TbNaF₄ [#141]
functional: HSE06
remark: 4f levels left out
calculated minimum direct band gap: 9.22 eV

ZrK₂Te₃ [#14]
functional: HSE06
calculated minimum direct band gap: 0.73 eV
bandgap calculated with spin–orbit coupling (SOC): 0.63 eV
calculated minimum vertical band gap in the presence of SOC: 0.63 eV